Q: What does RPBE on rescaled r²SCAN geometries give for an isolated [0001] wire in vacuum, 0.76 nm in diameter, of MoP (P-6m2, #187) (10 atoms/cell, cell formula Mo<sub>5</sub>P<sub>5</sub>, 300 K, I ∥ wire axis) (remark: not checked against measurements; functionals differ widely on its moments)?
A: The ballistic conductance (Fermi level shifted by -0.2 eV) is 3.84 G₀, the ballistic conductance (Fermi level shifted by -0.1 eV) is 3.61 G₀, the ballistic conductance (Fermi level shifted by +0.1 eV) is 2.50 G₀ and the ballistic conductance (Fermi level shifted by +0.2 eV) is 2.58 G₀.

Task: estimate the PBEsol on rescaled r²SCAN geometries result for an isolated [111] wire in vacuum, 0.79 nm in diameter, of NTi (Fm-3m, #225) (38 atoms/cell, cell formula Ti<sub>19</sub>N<sub>19</sub>, 300 K, I ∥ wire axis) (remark: not checked against measurements; the k-mesh may miscount a channel).
Answer: ballistic conductance 2.07 G₀, ballistic conductance per cross-sectional area 0.331 ×10¹⁵ S/m², ratio to the bulk's ballistic conductance per area 0.248, ratio to the bulk's conductivity (at the same constant relaxation time) 0.0494 and share of the ballistic conductance in the majority spin channel 87 %